Calculated properties

Calculations on Ce2ThCmO8 [No. 123] with DFT-HSE06 yield a computed minimum direct energy gap of 1.59 eV. With DFT-HSE06, we obtain for MgBeTe2 [P41212] a computed minimum direct energy gap of 3.04 eV and a computed energy gap including spin-orbit interaction of 2.75 eV. Calculations on ZnAlSiN3 [No. 4] with DFT-HSE06 yield a computed minimum direct energy gap of 5.13 eV. Calculations on Ga2SbS2 [No. 147] with DFT-HSE06 yield a computed minimum direct energy gap of 0.36 eV.